Simulation summary

## α-gallium(III) nitride, Ca–F defect pair (Ca$_{\mathrm{Ga}}$–F$_{\mathrm{i}}$), net charge -2 e
r²SCAN results
Bader charge of one Ga atom 3.6 Å from the defect center: 1.62 e
Bader charge of one N atom 3.6 Å from the defect center: -1.63 e
Bader charge of one Ga atom 4.1 Å from the defect center: 1.60 e

## CuAu-I ordered InGaAs$_{2}$ [P$\bar{4}$m2, No. 115], C–Sn defect pair (CAs–SnIn), ordered model with indium and gallium on alternate (001) planes (actual alloy mostly disordered), defect charge 0
r²SCAN results
q$_{Bader}$(Ga) averaged over 2 atoms 2.7 Å from the defect center: 0.82 e
Bader charge of one In atom 2.8 Å from the defect center: 0.81 e
Bader charge of one As atom 3.2 Å from the defect center: -0.69 e
q$_{Bader}$(As) averaged over 2 atoms 3.3 Å from the defect center: -0.69 e
q$_{Bader}$(As) averaged over 2 atoms 4.1 Å from the defect center: -0.70 e
q$_{Bader}$(As) averaged over 2 atoms 4.2 Å from the defect center: -0.70 e

## bare (110) face of GaAs, surface Ga atom (bonded to 3 As, and to O of the adsorbate; 0.5 Å below the adsorbate-free surface's top heavy atom) beside intact adsorbed HCOOH, adsorbate coverage of 0.74 per nm²
r2SCAN on r2SCAN+rVV10 geometries results
Bader effective charge of gallium in the ground state: 0.86 e
q$_{Bader}$(Ga) with the core hole (hole charge included): 0.83 e